DFT-r2SCAN run on monoclinic lithium metaborate finished: magnetic moment per atom = 0.00 μB per atom